Calculated properties

## Zr₅GaSn₂ (C2/c), neutral Zr_Sn center, 32-atom supercell, referenced to the pure elements
DFT-PBEsol results
defect formation enthalpy ΔH_f: 2.33 eV

## ScCu₉Al₂ (C2/m), neutral Cu_Al center, 36-atom supercell, referenced to the pure elements
DFT (r2SCAN) results
defect formation enthalpy ΔH_f: 0.86 eV

## BaMg₆Ag₂ (P4/mmm), neutral V_Ag center, 36-atom supercell, referenced to the pure elements
hybrid DFT (HSE06) results
remark: doubtful: it includes the strain energy of another functional's geometry
defect formation enthalpy ΔH_f: 0.86 eV

## LaTiSb₂ (P4/nmm), neutral Ti_La center, 32-atom supercell, referenced to the pure elements
hybrid DFT (HSE06) results
remark: doubtful: it includes the strain energy of another functional's geometry
defect formation enthalpy ΔH_f: 3.73 eV

## ordered Mg₀.₇₅Zn₀.₂₅Pt (I4/mmm), neutral V_Zn center, 32-atom supercell, referenced to the pure elements
DFT-PBEsol results
remark: doubtful
defect formation enthalpy ΔH_f: 2.13 eV

## Ba₂YAg₃Bi₄ (P4̄m2), neutral Y_Ba center, 30-atom supercell, referenced to the pure elements
rev-vdW-DF2 results
remark: doubtful: it includes the strain energy of another functional's geometry
defect formation enthalpy ΔH_f: 1.76 eV

## Y₂PtNi₃Si₄ (P4̄m2), neutral Pt_Si center (site 1 of 3), 30-atom supercell, referenced to the pure elements
DFT (r2SCAN) results
defect formation enthalpy ΔH_f: 0.75 eV

## Zr₅Pb₃P (P6₃/mcm), neutral V_Pb center, 36-atom supercell, referenced to the pure elements
hybrid DFT (HSE06) results
remark: doubtful: it includes the strain energy of another functional's geometry
defect formation enthalpy ΔH_f: 3.47 eV

## Y₈SiTe₃Se₃ (R3̄m), neutral Siᵢ center, 30-atom supercell, referenced to the pure elements
MACE-MPA-0 (machine-learned potential) results
defect formation enthalpy ΔH_f: -2.35 eV

## ordered Hf₀.₂₅Zr₀.₇₅Zn₂ (P3m1), neutral V_Zn center (site 2 of 4), 36-atom supercell, referenced to the pure elements
r²SCAN+D3(BJ) results
defect formation enthalpy ΔH_f: 2.28 eV

## Hf₂MnPd₉ (P4/mmm), neutral V_Pd center (site 3 of 4), 24-atom supercell, referenced to the pure elements
DFT-PBEsol results
defect formation enthalpy ΔH_f: 2.26 eV

## LaSe2 (C2/m), neutral F interstitial, 24-atom cell, Se-rich
PBEsol+D3(BJ) results
remark: doubtful: it includes the strain energy of another functional's geometry
defect formation enthalpy ΔH_f: -2.59 eV

## La2Sn5 (P2/m), neutral La vacancy (10-fold site), 28-atom cell, La-rich
DFT-PBEsol results
defect formation enthalpy ΔH_f: 3.50 eV

## Pd₅In₆ (C2/m), neutral V_In center (13-fold site), 33-site supercell, μ_Pd at the Pd-rich limit
DFT (LDA) results
remark: doubtful: it includes the strain energy of another functional's geometry
defect formation enthalpy ΔH_f: 0.90 eV

## Ba₂Mg₆Ge₃ (P31m), neutral V_Mg center (10-fold site), 33-atom supercell, referenced to the pure elements
DFT (r2SCAN) results
defect formation enthalpy ΔH_f: 1.21 eV

## Ca₃Ni₂Zn₂Sb₄ (P3̄m1), neutral V_Sb center (4-fold site), 33-atom supercell, referenced to the pure elements
PET-OMat-S (machine-learned potential) results
defect formation enthalpy ΔH_f: 1.41 eV